Simulation summary

(110)-oriented Mn$_3$Fe$_3$Ni$_4$ surface (P4/mmm), 6.9 Å film by HISS => magnetic moment per atom 2.45 μB per atom
(11$\bar{2}$0)-oriented GaAl$_2$BP$_4$ surface (P3m1), 3.7 Å film by hybrid DFT (HSE06) => nearest-neighbor distance averaged over all atoms 2.130 Å, slab thickness between the outermost nuclei 2.452 Å, smallest interatomic separation 1.866 Å
Hf2Ge (I4/mcm), La substituting for Hf, 1 in 16 by WC (remark: doubtful: it includes the strain energy of another functional's geometry) => substitution energy 1.59 eV
SrV$_3$O$_8$ (C2/m) by DFT (r2SCAN) => mean atomic volume 14.1 Å³/atom
Ta$_2$TiW$_3$Mo$_{10}$ (Pmmm) by rev-vdW-DF2 (remark: doubtful: it includes the strain energy of another functional's geometry) => enthalpy of formation -0.11 eV atom⁻¹
melilite-type Ba$_2$CuGe$_2$O$_7$ by DFT-PBEsol => mean atomic volume 16.1 Å³/atom
Mn$_2$Pd$_3$Ag$_6$ (C2/m) by PET-OMat-S (machine-learned potential) => polycrystalline shear modulus in the Voigt-Reuss-Hill approximation 38.42 GPa, Young's modulus (Voigt–Reuss–Hill average) 102.9 GPa, maximum zone-centre phonon frequency ω$_{max}$ of the modelled cell 181.4 cm⁻¹, ν (Hill average) 0.340, longitudinal wave velocity of the polycrystalline aggregate 4.010 km/s, v$_t$ (polycrystal) 1.976 km/s
Cs2ThI6(111) (Fm-3m, No. 225), 20.6 Å thick by hybrid DFT (HSE06) => ionization energy 6.56 eV